Computed values

crystal & symmetry & case & theory & remark & largest spin moment on one atom [μB] \\
\hline
CaI2 (calcium iodide) & R-3m, #166 & Se_{I} center, substituted fraction x = 1/24 & r2SCAN+D3(BJ) & doubtful: differences from other cells or methods may come from unequal k-meshes, smearings or other settings & 0.651 \\
MnAlB & C2/m & (010) surface, 4.4 Å film & HSEsol & - & 3.247 \\
RbK2OsO4 (rubidium potassium osmium oxide) & I-4m2, #119 & (100) slab, slab thickness = 12.7 Å & WC & - & 0.651 \\
FeCl4 (iron chloride) & Cmmm, #65 & - & optB88-vdW & - & 2.587 \\
Al2O3 (aluminum oxide) & Pbcn, #60 & vanadium-for-aluminum substitution, substituted fraction x = 1/16 & r2SCAN meta-GGA & doubtful: two programs disagree under PBEsol & 1.600 \\
ScCrS3 (scandium chromium sulfide) & R-3, #148 & - & v2-sregTM & - & 2.859 \\
SrNi2F6 (strontium nickel fluoride) & P-31m, #162 & - & AM05+U & - & 1.852 \\
In4Al3P7 (indium aluminum phosphide) & R3m, #160 & V_{In}^0 center (site 4 of 4), 42-atom host supercell & r2SCAN+D4 & - & 0.462 \\
NiGaF6 (nickel gallium fluoride) & R-3, #148 & (10-10) slab, slab thickness = 4.2 Å & DFT-LDA & - & 1.944 \\
delafossite AgAlO2 & R-3m, #166 & As_{Ag} center, substituted fraction x = 1/7 & r2SCAN+rVV10 & doubtful: differences from other cells or methods may come from unequal k-meshes, smearings or other settings & 0.402 \\
H6PNO4 & I-42d & Si substituting for P, 1 in 4 & vdW-DF-cx & doubtful: the cell's symmetry or starting geometry may have kept it from a lower structure & 0.232 \\
Sc12CuIn3 intermetallic & P4/mmm, #123 & - & GGA-PBEsol & - & 0.411 \\